1. aqueous reaction of NH₃ with Si(NHSiH₃)₃–NH₂ (a molecular model of silicon nitride) to cleave the Si–N linkage, 3 further explicit waters, etchant at 1 mol/L, associative path: PBE0-D3(BJ)/SMD//B3LYP-D4 (remark: this method missed its lab check; the change with temperature is unreliable; ωB97M-V's Si-N barriers are far below those from measured etch rates) log10 of the Eyring rate per bond in s⁻¹ (80 °C, 1 mol/L of etchant) 0.4
2. the aqueous cleavage of the Mo-O bond of MoO2(OH)-OMoO2OH (a cluster model of MoO3) by acid hydrolysis with H3O⁺, 3 further explicit waters, etchant at 1 mol/L, hydrolysis: LC-ωPBE-D3(BJ)/SMD//B3LYP-D4 (remark: this method missed its lab check; the change with temperature is unreliable; the metal has fewer neighbors than in many solids, so may react far more easily than its film; the metal may hold too few waters; ωB97M-V's barriers on metals are below measured ones; forms with a further bridge, which can be much lower, were left out) log10 of the Eyring rate per bond in s⁻¹ (160 °C, 1 mol/L of etchant) 2.9
3. OH⁻-mediated Si–N bond breaking in the Si(NH₂)₃-NH₂ cluster model of silicon nitride in water, 6 further explicit waters, etchant at 1 mol/L, associative path: r²SCAN-D4/SMD//B3LYP-D4 (remark: this method missed its lab check; the change with temperature is unreliable; ωB97M-V's Si-N barriers are far below those from measured etch rates) log10 of the Eyring rate per bond in s⁻¹ (80 °C, 1 mol/L of etchant) 4.0
4. aqueous reaction between the HF₂⁻ anion and SiH(OH)₂-H that breaks the Si–H bond, 3 further explicit waters, etchant at 1 mol/L, associative path: DLPNO-CCSD(T)/CBS//B3LYP-D4 plus ωB97M-V/SMD solvation (remark: this method missed its lab check; the change with temperature is unreliable) log10 of the Eyring rate per bond in s⁻¹ (80 °C, 1 mol/L of etchant) 2.8